{"compound": "KPu2Br8", "space_group": "No. 2", "method": "r²SCAN+U", "magnetisation [T]": 0.26, "spin polarisation at Fermi level [%]": 100}
{"compound": "Fe4PtAl5", "space_group": "No. 123", "method": "r²SCAN", "states at the Fermi level per eV per atom of its element (Fe 3d)": 0.80, "states at the Fermi level per eV per atom of its element (Pt 5d)": 0.25, "states at the Fermi level per eV per atom of its element (Al 3p)": 0.13}